Computed values

trigonal NbLiO3, Hf on the Li site by HSE06 -> emission FWHM at room temperature for hole capture in charge state +2 0.47 eV
kesterite SnZnCu2Se4 (I-4), H at an interstitial site, at the allowed chemical potentials that minimize its formation energy by r²SCAN with HSE06 band edges -> formation energy at the VBM for charge state +1 1.16 eV, formation energy at the VBM for charge state 0 1.93 eV, formation energy at the VBM for charge state -1 2.81 eV
ZnCdSe2 (Pmn2_1), Se self-interstitial by HSE06 -> (+/0) donor level above the valence band 0.24 eV, (+/0) donor level below the conduction band 1.61 eV
Zr3Fe2Si3 (Cmcm), Si migration by the interstitial mechanism, path: the easiest by r²SCAN on a learned potential's paths -> migration energy 3.02 eV
W4ZrO12 (I4/mmm) by r2SCAN -> net magnetization 0.00 μB per atom
Mg2B2O5 (P-1), Cl on the O site, 2i site at (0.27, 0.72, 0.51), under the growth conditions most favorable for the defect by r²SCAN with HSE06 band edges -> E_form (EF at midgap) 2.48 eV
CdAg2O4 (I4_1/a), H at an interstitial site by r²SCAN with HSE06 band edges (remark: further charges may be stable) -> number of unpaired electrons (q = +1) 0.00, number of unpaired electrons (q = 0) 1
Th3P4-type La3Se4, (211) facet, Se-terminated, with La beneath by r²SCAN+rVV10 -> E_vac − EF 3.12 eV
PtO2 (P6_3mc), N on the O site, Wyckoff site 2b, x = 1/3, y = 2/3, z = 0.39 by r²SCAN+rVV10 with HSE06 band edges -> (+/0) donor level above the valence band 0.61 eV, (+/0) donor level below the conduction band 2.43 eV, (0/-) acceptor level above the valence band 1.90 eV, (0/-) acceptor level below the conduction band 1.15 eV
Ni2Ge3O8 (C2/m), (100) facet, Ni-terminated, with 2 O beneath by r²SCAN+U -> vertical relaxation of surface nickel (negative towards the centre of the slab) -0.42 Å
spinel MgY2Se4, Mg self-interstitial by HSE06 (remark: further charges may be stable) -> (2+/+) double donor level above the valence band 2.03 eV, (2+/+) double donor level below the conduction band 0.14 eV, (+/0) donor level above the valence band 2.13 eV, (+/0) donor level below the conduction band 0.04 eV
2H-WS2, F at an interstitial site by HSE06 (remark: further charges may be stable) -> (+/-) transition level above the valence band 0.10 eV, (+/-) transition level below the conduction band 1.49 eV
YScO2Se (P21/m), Y vacancy, in the growth that favours it most by r²SCAN with HSE06 band edges (remark: further charges may be stable) -> formation energy at the VBM for charge state +1 4.09 eV, formation energy at the VBM for charge state -1 5.17 eV, formation energy at the VBM for charge state -2 5.82 eV, formation energy at the VBM for charge state -3 6.76 eV
SnCuLa3Se7 (P6_3), Al on the Sn site, at the allowed chemical potentials that minimize its formation energy by r²SCAN+rVV10 with HSE06 band edges (remark: further charges may be stable) -> formation energy at the VBM for charge state 0 0.36 eV, formation energy at the VBM for charge state -1 0.59 eV
SnBaF4 (P4/nmm), In on the Sn site by r²SCAN+rVV10 with HSE06 band edges -> ZPL of the conduction-band-to-defect transition (initial charge state 0) 2.43 eV, relaxation energy for electron capture in charge state 0 1.29 eV, mean phonon energy ħω for electron capture at q = 0 39 meV, lower-bound Huang-Rhys factor for capture of an electron by the defect with charge 0 32.7, classical barrier for nonradiative electron capture in the 0 charge state 0.25 eV, PL peak position for radiative electron capture by the 0 charge state 1.13 eV
BaGe2P2 (P4_2mc), Se on the P site by DD-RSH-CAM -> (+/0) donor level above the valence band 1.21 eV, (+/0) donor level below the conduction band 0.01 eV